First-principles data

alpha-Al2O3 [R-3c], K on Al's site, charge -2, K relaxed off the site by PBEsol (partly with r2SCAN force constants) + T-matrix (remark: not checked against measurements; the defect's scattering is probably a little low; a charged defect's resonance can depend on the cell's size) -> lowest phonon resonance frequency (sharp or broad resonance) in the scattering phase shifts 4.4 THz
OH/Si-terminated NbSi₂(101̄2) with an O precoverage of 13.7 nm⁻², 1.53 nm² of surface per periodic cell by RPBE//rev-vdW-DF2 (remark: the same calculation in rev-vdW-DF2 missed its lab check on clean surfaces; the surface itself rearranges; the layer has a lower arrangement that the search missed; may include a further rebuilding of the surface) -> E_form using H₂O gas and H₂ gas as references -2.00 eV
Si0.5Ge0.5(100), with OH on each dimer's Si and H on its Ge, on alternate sides of the row, Si atom (in Cl3Si; bonded to 3 Cl, and to O of the surface) of reacted SiHCl3 (split into Cl3HOSi (with OH from the slab, with no bond to the surface) and H (on Si)), coverage 0.82 per nm² by PBEsol ΔSCF on r2SCAN+rVV10 geometries (remark: not checked against measurements; one random arrangement of the alloy; other products may be lower) -> Si 2p3/2 CLS (ref. Si bonded to H and 3 Cl in SiHCl₃ gas) -1.44 eV
diamond cubic Si, tellurium–vacancy pair, charge-state-specific ground-state geometry by r2SCAN (remark: the spin is unsure) -> minimum principal component of the elastic dipole tensor for q = 0 (positive = expansive) -3.6 eV, median of the three elastic dipole tensor eigenvalues for the defect with charge 0 (positive when the crystal tends to expand) -3.6 eV, highest principal component of the elastic dipole tensor, P_max (charge state 0, positive for expansion of the host) 1.8 eV